{"compound": "vacant O site near the interface of SiO2 on 4H-SiC (0001) and (000-1)", "system": "3.1 Å into the amorphous SiO2 from interface 1, the Si face, (0001), of 4H-SiC against SiO2, total charge 0, reaction: Si-Si + a free H atom → Si• + H-Si, or a bridge of H", "method": "LC-ωPBE", "remark": "one path at one site in one model; not checked against measurements", "energy of the transition state relative to the neutral site alone and a free H atom [eV]": 1.50, "energy of the final state relative to the neutral site alone and a free H atom [eV]": -0.85}